DFT results

At the r²SCAN+rVV10 level, the (100) surface of Ba3AlO (Pm-3m) (ending in half a plane of Ba2O over BaAl) shows a magnetic moment within the atomic spheres of the uppermost Al atoms of 0.35 μ_B.